First-principles data

formula; symmetry; system; method; unit cell dimension a [Å]; length of lattice vector b [Å]; cell length c [Å]; average bond length at the dopant site (6 nearest neighbors) [Å]; atomic volume change ΔΩ/Ω0 [%]
ordered Hf0.5ZrTi0.5N; Amm2; substitutional C impurity at the N site (next to 2 Hf, 2 Ti and 2 Zr), on 1 of 8 sublattice sites; r2SCAN meta-GGA; 3.236; 7.689; 7.275; 2.237; 0.726